Task: estimate the DFT (r2SCAN) result for an O atom (bonded to 1 Ga and 2 Zn; 3.41 Å from the defect) at an O vacancy holding one H (charge -1; as H on metal; the missing O was bonded to 2 In and 2 Zn; nearest metals Zn at 1.6 Å, In at 1.9 Å, Zn at 2.3 Å, In at 2.8 Å and Zn at 3.5 Å) in amorphous In-Ga-Zn oxide (In:Ga:Zn = 1:1:2) (remark: not checked against measurements; a learned potential made the glass; metals trap two of the electrons, and in HSE06 such forms are almost never as stable as charge +1; without the cell's charged background, about 0.2 eV higher per unit of positive charge; with the core hole its sign may differ).
Answer: initial-state O 1s binding energy relative to the average for oxygen in the defect-free film -0.27 eV and O 1s BE shift (initial state only, same atom, defective minus pristine) -0.10 eV

Q: What does DFT (r2SCAN) give for an O atom (bonded to 2 Ga and 1 Zn; 3.84 Å from the defect) at an O vacancy (charge +2; the missing O was bonded to 1 In, 2 Ga and 1 Zn; nearest metals Ga at 2.2 Å, Ga at 2.2 Å, In at 2.3 Å, Zn at 2.7 Å and In at 3.3 Å) in amorphous InGaZnO₄ (a-InGaZnO₄) (remark: not checked against measurements; a learned potential made the glass; without the cell's charged background, about 0.2 eV higher per unit of positive charge; with the core hole its sign may differ)?
A: The initial-state O 1s binding energy relative to the average for oxygen in the defect-free film is 0.32 eV and the O 1s BE shift (initial state only, same atom, defective minus pristine) is 0.04 eV.

Q: What does DFT (r2SCAN) give for an O atom (bonded to 4 Zn; 2.56 Å from the defect) at interstitial H (charge -1; as H on metal; nearest metals Zn at 1.7 Å, Zn at 1.7 Å, Zn at 2.5 Å, Zn at 2.7 Å and Zn at 2.8 Å) in indium zinc oxide (amorphous, 1 In per 3 Zn) (remark: not checked against measurements; a learned potential made the glass; usually not the lowest form at this charge; without the cell's charged background, about 0.2 eV higher per unit of positive charge; with the core hole its sign may differ)?
A: The initial-state O 1s binding energy relative to the average for oxygen in the defect-free film is -0.44 eV and the O 1s BE shift (initial state only, same atom, defective minus pristine) is -0.29 eV.

Task: estimate the DFT (r2SCAN) result for an O atom (bonded to 3 In and 1 Zn; 2.43 Å from the defect) at an O vacancy holding one H (charge -1; as H on metal; the missing O was bonded to 3 In and 1 Zn; nearest metals In at 1.7 Å, In at 2.3 Å, In at 2.5 Å, In at 2.5 Å and Zn at 3.5 Å) in indium zinc oxide (amorphous, 1 In per 1 Zn) (remark: not checked against measurements; a learned potential made the glass; it may ionize in a larger cell; metals trap two of the electrons, and in HSE06 such forms are almost never as stable as charge +1; without the cell's charged background, about 0.2 eV higher per unit of positive charge; with the core hole its sign may differ).
Answer: initial-state O 1s binding energy relative to the average for oxygen in the defect-free film 0.36 eV and O 1s BE shift (initial state only, same atom, defective minus pristine) -0.13 eV